According to DFT (r2SCAN), C15 EuPt2 has an ε1 at 633 nm of -4.4 and an imaginary part of the dielectric function at 633 nm of 27.

At the r2SCAN+rVV10 level, titanium(IV) selenide [R-3m] shows a Bader volume averaged over Ti sites of 9.5 Å^3 and a Bader volume averaged over Se sites of 31.6 Å^3.